1. rhombohedral Bi₂FeGaO₆ (R3, no. 146): MACE-MPA-0 (machine-learned potential) shear modulus (VRH average) 43.68 GPa, polycrystalline Young's modulus (Hill) 114.0 GPa, C11 211.3 GPa, C12 108.8 GPa, C13 38.15 GPa, C33 134.1 GPa
2. Ruddlesden–Popper Sr₃Co₂O₅Cl₂, (001) biaxial strain, ε = -2%: DFT-PBEsol (remark: doubtful) net magnetic moment μ 0.2 μ_B/atom
3. orthorhombic Hf₂GeSiO₈ (Cmm2, no. 35): DFT-PBEsol hole effective mass (harmonic mean over directions) 2.013 m₀
4. GaAlP2 (P3m1), -0.75% uniaxial strain along [11-20]: DFT-PBE volume per atom 21 A^3/atom